Simulation summary

At the DFT (LDA) level, the (010) facet of Li₂O₃Pb (No. 15) (4.6 Å slab) shows a VBM depth below vacuum of 5.20 eV. At the DFT (PBEsol) level, the (010) facet of Cd₂HgTe₃ (No. 9) (13.8 Å slab) shows a VBM depth below vacuum of 5.13 eV. According to DFT (PBEsol), the (001) facet of GaLiO₆Si₂ clinopyroxene (No. 15) (7.4 Å slab) has a VBM depth below vacuum of 6.31 eV. According to MGGAC, the (100) surface of CsAlTe2 (I4/mcm) (13.4 Å film) has a VBM depth below vacuum of 5.75 eV. According to DFT (PBEsol), S substituting for Se (3-fold site) in a sheet of Bi2Se2Te (12.5% S) (remark: doubtful) has a VBM depth below vacuum of 5.43 eV. At the DFT (LDA) level, the (101) facet of PdS (No. 131) (12.1 Å slab) shows a VBM depth below vacuum of 5.76 eV. According to HISS, Si substituting for B in a sheet of UB2O6 (1 in 6) has a VBM depth below vacuum of 5.24 eV. At the DFT (r2SCAN) level, the (010) facet of AgAuBiSe₃ (No. 11) (8.2 Å slab) shows a VBM depth below vacuum of 5.11 eV. According to TASK, the (010) facet of Al₄As₂GaP₃ (No. 8) (7.8 Å slab) has a VBM depth below vacuum of 5.89 eV. According to DFT (PBEsol), the (100) surface of AgCd2AlSe4 (I-42m) (15.0 Å film) has a VBM depth below vacuum of 5.94 eV. At the PBEsol+D3(BJ) level, a neutral Se-on-Te antisite defect (site 1 of 4) in a sheet of BiSbSeTe₂ (20 atoms/cell) (remark: doubtful) shows a VBM depth below vacuum of 5.54 eV. According to hybrid DFT (HSE06), the (110) facet of ordered In₀.₅Ga₀.₅Sb (No. 26) (11.6 Å slab) has a VBM depth below vacuum of 4.86 eV. According to DFT (r2SCAN), the (010) facet of Pb₄S₄SeSn (No. 8) (4.2 Å slab) has a VBM depth below vacuum of 4.88 eV. At the rMS-RPBEl level, a nanosheet of orthorhombic CuGeO₃ (2-layer slab) (remark: not the ground state) shows a VBM depth below vacuum of 6.31 eV. At the DFT (r2SCAN) level, the (11-20) surface of delafossite ScAgO2 (R-3m) (8.0 Å film) shows a VBM depth below vacuum of 4.86 eV. At the DFT (LDA) level, the (110) facet of Pd₃Se₄Tl₂ (No. 69) (10.8 Å slab) shows a VBM depth below vacuum of 5.15 eV. At the DFT (PBEsol) level, the (110) facet of Ag₂SnTe₃ (No. 36) (6.7 Å slab) shows a VBM depth below vacuum of 4.99 eV. According to r2SCAN+rVV10, the (100) facet of BaCaSi (No. 62) (4.2 Å slab) has a VBM depth below vacuum of 2.37 eV. At the HSE12 level, the (112̄0) facet of AlIn₃N₃P (No. 156) (5.3 Å slab) (remark: doubtful: this k-mesh is coarse for a metal) shows a VBM depth below vacuum of 5.73 eV. At the HSE12 level, a sheet of InGeTe3 (P-31m) (2 layers) shows a VBM depth below vacuum of 5.80 eV. At the hybrid DFT (HSE06) level, the (001) facet of LuNbO₄ (No. 12) (13.5 Å slab) shows a VBM depth below vacuum of 8.40 eV. At the DFT (r2SCAN) level, the (112̄0) facet of Ga₂In₂PSb₃ (No. 156) (8.7 Å slab) shows a VBM depth below vacuum of 5.05 eV. At the DFT (PBEsol) level, the (100) facet of ordered RbCl₀.₈I₀.₂ (No. 12) (13.6 Å slab) shows a VBM depth below vacuum of 4.41 eV. According to DFT (r2SCAN), a nanosheet of 3R-CCl₂Lu₂ (layer number N = 1) has a VBM depth below vacuum of 5.86 eV. According to SG4, a nanosheet of HfS₆SnTi (remark: doubtful) has a VBM depth below vacuum of 6.25 eV. According to DFT (LDA), the (100) surface of K2PtAs2 (Cmcm) (12.6 Å film) has a VBM depth below vacuum of 2.08 eV. When FK (Fm-3m) is measured, the ionisation energy is 10.44 eV (photoelectric threshold). According to DFT (PBEsol), the (110) facet of B2 FK (11.2 Å slab) has a VBM depth below vacuum of 5.48 eV. At the BEEF-vdW level, the (101̄0) facet of NaRhS₂ (No. 164) (9.3 Å slab) shows a VBM depth below vacuum of 5.08 eV. According to hybrid DFT (HSE06), the (001) facet of ordered Ga₀.₄Al₀.₆N (No. 139) (10.3 Å slab) has a VBM depth below vacuum of 5.56 eV. At the vdW-DF-cx level, a nanosheet of BiCuP₂Se₆ (No. 148) (layer number N = 1) (remark: doubtful) shows a VBM depth below vacuum of 5.91 eV. At the SG4 level, the (010) facet of Cs₂Se₄Sn₂Sr (No. 12) (6.3 Å slab) (remark: doubtful: the cells may differ in a second way, such as a distortion that only some of them made, so their differences needn't come from the stated change) shows a VBM depth below vacuum of 4.11 eV. According to DFT (PBEsol), the (100) facet of As₂NiSrTi (No. 119) (3.9 Å slab) has a VBM depth below vacuum of 3.86 eV.